Crystal & Space group & Theory & Total magnetic moment per atom [μB per atom] \\
\hline
Cu$_{4}$MnTe$_{4}$ & I$\bar{4}$2m & SCAN & 0.40 \\